Computed values

## Li2PuAt6 (P-31m, #162)
r2SCAN+rVV10 results
absolute value of the spin moment μ_S at the Pu site (SOC included): 4.44 μ_B

## Cr5SnSe8 (Cm, #8)
DFT (r2SCAN) results
absolute value of the spin moment μ_S at the Se site (SOC included): 0.12 μ_B
total spin magnetization with SOC: 16.00 μB per formula unit

## HgVSeS (R3m, #160)
r2SCAN+rVV10 results
absolute value of the spin moment μ_S at the V site (SOC included): 0.86 μ_B
total spin magnetization with SOC: 0.94 μB per formula unit

## CaScBi (I4/mmm, #139)
r2SCAN+rVV10 results
absolute value of the spin moment μ_S at the Sc site (SOC included): 0.52 μ_B
total spin magnetization with SOC: 0.75 μB per formula unit

## CsCeTeSe (P-3m1, #164)
r2SCAN+rVV10 results
absolute value of the spin moment μ_S at the Ce site (SOC included): 1.01 μ_B

## RbSrUO4 (I4mm, #107)
r2SCAN+U results
absolute value of the spin moment μ_S at the U site (SOC included): 0.80 μ_B

## Cs2NpF8 (I4/mmm, #139)
r2SCAN+U results
absolute value of the spin moment μ_S at the Np site (SOC included): 0.86 μ_B
total spin magnetization with SOC: 0.90 μB per formula unit

## CuUBr6 (C2)
r2SCAN+U+rVV10 results
absolute value of the spin moment μ_S at the U site (SOC included): 1.10 μ_B

## TaCrB3 (Cmcm)
DFT (r2SCAN) results
absolute value of the spin moment μ_S at the Cr site (SOC included): 1.61 μ_B

## ZrVI6 (P-31m, #162)
r2SCAN+U+rVV10 results
absolute value of the spin moment μ_S at the V site (SOC included): 2.58 μ_B

## Li3AmTe3 (R-3, #148)
r2SCAN+rVV10 results
absolute value of the spin moment μ_S at the Am site (SOC included): 6.01 μ_B
total spin magnetization with SOC: 5.91 μB per formula unit

## GdOs2Si2 (I4/mmm, #139)
DFT (r2SCAN) results
absolute value of the spin moment μ_S at the Gd site (SOC included): 7.07 μ_B
total spin magnetization with SOC: 7.19 μB per formula unit

## Ti5CoSb2 (I4/mcm, #140)
DFT (r2SCAN) results
absolute value of the spin moment μ_S at the Co site (SOC included): 0.88 μ_B
total spin magnetization with SOC: 2.74 μB per formula unit

## Gd2BiAuO6 (P-1)
DFT (r2SCAN) results
absolute value of the spin moment μ_S at the Gd site (SOC included): 6.81 μ_B

## Sr2AuRhO6 (C2/m, #12)
DFT (r2SCAN) results
absolute value of the spin moment μ_S at the Rh site (SOC included): 0.83 μ_B

## Zr5FeSn3 (P63/mcm, #193)
DFT (r2SCAN) results
absolute value of the spin moment μ_S at the Fe site (SOC included): 2.41 μ_B
total spin magnetization with SOC: 1.13 μB per formula unit

## CuMn2SnCl8 (P2/m, #10)
r2SCAN+U results
absolute value of the spin moment μ_S at the Cu site (SOC included): 0.50 μ_B
absolute value of the spin moment μ_S at the Mn site (SOC included): 4.45 μ_B
total spin magnetization with SOC: 9.00 μB per formula unit

## Sr2RuIrO6 (R-3, #148)
DFT (r2SCAN) results
absolute value of the spin moment μ_S at the Ru site (SOC included): 1.30 μ_B
absolute value of the spin moment μ_S at the Ir site (SOC included): 0.30 μ_B
total spin magnetization with SOC: 2.90 μB per formula unit

## Ag2PuCl6 (Pnnm, #58)
r2SCAN+U results
absolute value of the spin moment μ_S at the Pu site (SOC included): 3.77 μ_B
total spin magnetization with SOC: 3.86 μB per formula unit

## EuGdAuTe3 (P21/m)
r2SCAN+rVV10 results
absolute value of the spin moment μ_S at the Eu site (SOC included): 6.83 μ_B
absolute value of the spin moment μ_S at the Gd site (SOC included): 7.01 μ_B
total spin magnetization with SOC: 13.94 μB per formula unit

## VSb3(PO4)4 (Pm, #6)
r2SCAN+U results
absolute value of the spin moment μ_S at the V site (SOC included): 1.50 μ_B
total spin magnetization with SOC: 2.00 μB per formula unit

## Li3PaPu2Se6 (C2/m, #12)
DFT (r2SCAN) results
absolute value of the spin moment μ_S at the Pa site (SOC included): 1.00 μ_B
absolute value of the spin moment μ_S at the Pu site (SOC included): 4.87 μ_B
total spin magnetization with SOC: 11.61 μB per formula unit

## Ba2BiOsO6 (R-3)
DFT (r2SCAN) results
absolute value of the spin moment μ_S at the Os site (SOC included): 1.32 μ_B

## CsLi2PuBr6 (R3, #146)
r2SCAN+rVV10 results
absolute value of the spin moment μ_S at the Pu site (SOC included): 4.64 μ_B
total spin magnetization with SOC: 4.86 μB per formula unit

## EuPd2Sb2 (P4/nmm, #129)
DFT (r2SCAN) results
absolute value of the spin moment μ_S at the Eu site (SOC included): 6.81 μ_B

## NaTlReCl6 (P-31c, #163)
r2SCAN+rVV10 results
absolute value of the spin moment μ_S at the Re site (SOC included): 1.77 μ_B

## CrSAt (Pmmn, #59)
r2SCAN+rVV10 results
absolute value of the spin moment μ_S at the Cr site (SOC included): 2.84 μ_B
total spin magnetization with SOC: 3.03 μB per formula unit

## NaLiPuBr6 (P-31c)
r2SCAN+U results
absolute value of the spin moment μ_S at the Pu site (SOC included): 3.83 μ_B
total spin magnetization with SOC: 3.87 μB per formula unit

## Li2Ag3PuO6 (C2/m, #12)
r2SCAN+U results
absolute value of the spin moment μ_S at the Pu site (SOC included): 1.20 μ_B
total spin magnetization with SOC: 0.97 μB per formula unit

## Ca2MnPt4Si3 (P-4m2, #115)
DFT (r2SCAN) results
absolute value of the spin moment μ_S at the Mn site (SOC included): 3.79 μ_B

## Hf2Fe3Si (P63/mmc, #194)
DFT (r2SCAN) results
absolute value of the spin moment μ_S at the Hf site (SOC included): 0.45 μ_B
absolute value of the spin moment μ_S at the Fe site (SOC included): 2.08 μ_B
total spin magnetization with SOC: 4.39 μB per formula unit

## NiCoSb2S2 (P21, #4)
DFT (r2SCAN) results
absolute value of the spin moment μ_S at the Ni site (SOC included): 0.53 μ_B
absolute value of the spin moment μ_S at the Co site (SOC included): 0.63 μ_B
total spin magnetization with SOC: 1.00 μB per formula unit